DFT results

HSE06 gives CsLiBeCl4 (P21/m) a theoretical least direct gap of 6.83 eV and a theoretical band gap with spin-orbit coupling of 6.83 eV.
r²SCAN+rVV10 predicts that C12H10Cl2N6O8 (P-1) has an electron mass (along a) of 1.4 m_e.
r2SCAN predicts that orthorhombic CaIrZn2 (#63) has a resistivity times mean free path along worst axis of 20.5 ×10⁻¹⁶ Ω m².
r²SCAN shifted to the HSE06 gap gives monoclinic ScPuO5 (#15) a refractive index at long wavelengths of 2.32, an electronic permittivity of 5.41, a refractive index at 589 nm of 2.49, a birefringence at long wavelengths of 0.301, a birefringence at 589 nm of 0.339 and a Abbe number of 8.6.
r²SCAN+rVV10 predicts that DyBi (Fm-3m) has an electrons per atom (filled shells, Dy 5d) of 2.0, an electrons per atom (filled shells, Bi 6s) of 1.6, a band centre from the Fermi level (filled shells, Bi 6s) of -10.88 eV, an electrons per atom (filled shells, Bi 6p) of 3.8 and a band centre from the Fermi level (filled shells, Bi 6p) of -2.36 eV.
r2SCAN predicts that In7Ga (Fm-3m) has an interband ε2 (0.5 eV) of 78, an interband ε2 (0.75 eV) of 33, an interband ε2 (1 eV) of 25, an interband ε2 (1.25 eV) of 27, an interband ε2 (1.5 eV) of 42 and an interband ε2 (2 eV) of 14.
r2SCAN predicts that orthorhombic Sr3PtZn2 (#62) has a resistivity times mean free path along worst axis of 49.8 ×10⁻¹⁶ Ω m².
r2SCAN gives orthorhombic Zr6TaIr5 (#65) a plasma frequency of 4.18 eV, a rms Fermi velocity of 4.89 ×10⁵ m/s, a resistivity times mean free path of 14.3 ×10⁻¹⁶ Ω m², a lowest plasma frequency of 3.87 eV, a highest plasma frequency of 4.74 eV and a resistivity times mean free path along best axis of 11.6 ×10⁻¹⁶ Ω m².
r2SCAN gives La2GeSi2 (Cmcm) a bulk modulus of 73 GPa.
r2SCAN predicts that SrCu2Ga (P63/mmc) has a reflectance (450 nm) of 55 %, a reflectance (550 nm) of 55 %, a reflectance (633 nm) of 61 % and a reflectance (650 nm) of 63 %.
r²SCAN+rVV10 predicts that hexagonal Sr3SnN (#194) has a magnetic moment of 0.1 μB/atom.
r2SCAN predicts that orthorhombic ErPdAl (#62) has a shear modulus of 36.6 GPa, a Young's modulus of 98.8 GPa, a Poisson ratio of 0.35, a density of 8.65 g/cm³, a hydrostatic bulk modulus of 108 GPa and a universal anisotropy index of 0.72.